First-principles data

In the lab, undoped Cu2ZnSiS4 (wurtz-stannite, Pmn21) shows a band gap of 2.97 eV (300 K, indirect). HSE06 predicts that C substituting for Si in Cu2ZnSiS4 [Pmn21] (1 in 4) has a theoretical largest E_g near the Fermi energy of 2.436 eV and a theoretical energy gap between occupied and unoccupied states of 2.436 eV. HSE06 gives BaZnTiSe₄ (101) [P4/nbm] (9.6 Å film) a theoretical minimum direct band gap of 2.470 eV. HSE06+D3 gives a sheet of SnGeS2Se2 [Cm] (4 layers) a cleavage energy E_cl of 0.2 J m⁻². PBEsol gives a neutral Au vacancy (site 3 of 7) in Pd3Au13 [Amm2] (32-atom cell, Pd-rich) an E_f of 0.9 eV. HSE03 predicts that IrGe (110) [Pnma] (4.5 Å film) (remark: doubtful: it includes the strain energy of another functional's geometry) has a surface energy of 1.9 J m⁻². HSE06 gives Cu-site Ag in Ca₄Cu [P1̄] (1 in 6) a density of states N(E) averaged over approximately E_F ± 0.4 eV of 0.746 states/eV per atom. LDA gives PdAu3Cu4Sn4 [I4mm] (remark: doubtful: it includes the strain energy of another functional's geometry) a ΔE_f of -0.1 eV/atom. MACE-MPA-0 (machine-learned potential) gives Sr2CdBi2 [Cmc21] a G_H of 12.69 GPa, a polycrystalline Young's modulus (Hill) of 32.27 GPa, a frequency of the highest optical mode at Γ in the computed cell of 127.7 cm^-1, a polycrystalline Poisson's ratio ν (Hill average) of 0.271, a speed of sound (longitudinal, polycrystalline) of 2.468 km/s and a v_t (polycrystal) of 1.383 km/s. MACE-MPA-0+D3(BJ) (machine-learned potential) gives a neutral Hg vacancy (site 4 of 4) in MgHg₄Zn₃S₈ [P3m1] (48-atom cell, from the pure elements) an E_f of 2.0 eV. HSE06 gives N-site O in HfN [P6₃/mmc] (1 in 24) (remark: doubtful: it includes the strain energy of another functional's geometry) a ΔE_sub of -1.3 eV. HSEsol predicts that Cu-site Pd in Ba₃Sc₂Cu₂O₅S₂ [I4/mmm] (1 in 4) (remark: doubtful) has a net μ_spin per cell of 0.000 μ_B and a maximum site-projected spin moment of 0.000 μ_B. PBEsol gives a (110) surface slab of YScIrZn (about 10 Å thick) an electron work function of 3.4 eV. HSE06 predicts that Lu substituting for Y in Y2CoIn8 [Cmmm] (1 in 6) has a density of states N(E) averaged over approximately E_F ± 0.4 eV of 0.332 states/eV per atom. r2SCAN predicts that Mg-site Ir (site 1 of 2) in Mg₂SiO₄ [P3̄m1] (1 in 12) has a length of lattice vector a of 5.965 angstrom, a lattice constant c of 4.767 angstrom, a doped-site bond distance d_avg, averaged over the 6 nearest neighbours of 2.261 angstrom and a ΔV/V (per-atom volumes) of 1.202 %. HSE06 predicts that Ti6W3Co2Ni [Cmmm] has a polycrystalline Poisson's ratio ν (Hill average) of 0.372, a speed of sound (longitudinal, polycrystalline) of 5.221 km/s, a v_t (polycrystal) of 2.357 km/s and a Debye temperature from elastic constants of 324.6 K. r2SCAN gives a (110) surface slab of Zr₂FeIn (about 9 Å thick (on the ordered crystal's own axes), with Sn for the outermost In) an electron work function of 3.9 eV. PBEsol predicts that neutral interstitial H in YPt₃Ni₂ [P6/mmm] (36-atom cell, from the pure elements) has an E_f of 0.4 eV. r2SCAN+D3(BJ) gives a neutral S-on-Sb antisite in Bi2Sb2S3 [R-3m] (28-atom cell, from the pure elements) an E_f of 0.1 eV. PBEsol predicts that CrMo2WPt4Pd4 [Pmm2] has a crystallographic density D_x of 15.59 g/cm³, a mean nearest-neighbour distance of 2.694 angstrom, a length of lattice vector a of 2.737 angstrom, a length of lattice vector b of 3.885 angstrom, a lattice constant c of 16.37 angstrom and an average distance from W to its 12 nearest neighbors of 2.738 angstrom. r2SCAN gives Cu-site Li in UCuAs₂ [P4/nmm] (1 in 8) a density of states N(E) averaged over approximately E_F ± 0.4 eV of 0.688 states/eV per atom, a spin polarization ratio near the Fermi energy of 75.72 %, a net μ_spin per cell of 19.33 μ_B and a maximum site-projected spin moment of 2.335 μ_B. optB88-vdW predicts that a neutral Zr-on-Sb antisite defect in Zr₄AlC₂Sb [P6̄m2] (32-atom cell) has a density of states N(E) averaged over approximately E_F ± 0.4 eV of 0.506 states/eV per atom. HSE06 predicts that a neutral In self-interstitial in InCr₄NiSe₈ [F4̄3m] (28-atom cell) (remark: doubtful) has a net μ_spin per cell of 24.89 μ_B and a maximum site-projected spin moment of 3.436 μ_B. optB88-vdW predicts that a neutral N vacancy in TaNbCN [P6₃mc] (32-atom cell, from the pure elements) (remark: doubtful: it includes the strain energy of another functional's geometry) has an E_f of 3.2 eV. PBEsol predicts that V₃CrAl₅ [Imm2] has a compression modulus of 132 GPa. r2SCAN+rVV10 predicts that BaSrLa₂Co₄O₁₀ [I4/mmm] (remark: doubtful: the run may have ended in a false, metastable or unconverged electronic or spin state) has a density of states N(E) averaged over approximately E_F ± 0.4 eV of 0.472 states/eV per atom, a spin polarization ratio near the Fermi energy of -73.10 %, a maximum site-projected spin moment of 2.565 μ_B and a BaLaCo₂O₅–SrLaCo₂O₅ mixing energy (P4/mmm endmembers as reference) of 4.948 meV/atom. vdW-DF-cx predicts that a neutral Cl vacancy (site 2 of 2) in Cs2IrFCl5 [I4mm] (36-atom cell, from the pure elements) (remark: doubtful: it includes the strain energy of another functional's geometry) has an E_f of 2.4 eV. PBEsol gives Cd-site Ga in AgCuCdSiTe₄ [I4̄] (1 in 5) (remark: doubtful) a ΔE_sub of 0.6 eV. r2SCAN predicts that Y2AgCu4Ga3 [P-4m2] has a density of states N(E) averaged over approximately E_F ± 0.4 eV of 0.502 states/eV per atom. DSH predicts that Ga-site Pb (site 2 of 2) in InGaSe₂ [Pmm2] (1 in 8) has a theoretical largest E_g near the Fermi energy of 0.472 eV and a theoretical energy gap between occupied and unoccupied states of 0.000 eV. vdW-DF-cx predicts that AuAg (001) [Pmma] (5.0 Å film) (remark: doubtful) has an electron work function of 5.1 eV. PBEsol predicts that Ni-site Cu in half-Heusler GdNiSb (1 in 8) has a ΔE_sub of 0.8 eV. r2SCAN+D3(BJ)-ATM predicts that a neutral Nb self-interstitial in Mg₂Nb₂O₇ [P1̄] (44-atom cell, from the pure elements) has an E_f of 2.1 eV.